{"compound": "the reaction HCOOH* → HCO* + OH* on Mo(110) precovered with 10.7 O per nm²", "system": "1.12 nm² cell", "method": "harmonic transition-state theory on rev-vdW-DF2", "remark": "this method missed its lab check on clean surfaces' barriers; the layer has a lower arrangement that the search missed; the barrier may be far too high, as the path may not begin at the reactant's lowest pose; counts from the reactant's rearranged layer; the top may be too high, as its layer is in a higher form than the reactant's", "lg(k_rev/s⁻¹) at 300 °C, site-normalised, unit coverages": -8.0}